* CdYbRb₂As₂ (space group P4̄m2): r2SCAN+rVV10 incompressibility 28 GPa
* InCa₄Ge₃ (space group Pmm2): r²SCAN Im ε_inter at ħω = 0.5 eV 8.2, Im ε_inter at ħω = 0.75 eV 6.8, Im ε_inter at ħω = 1 eV 10, Im ε_inter at ħω = 1.25 eV 7.2, Im ε_inter at ħω = 1.5 eV 9.3, Im ε_inter at ħω = 2 eV 14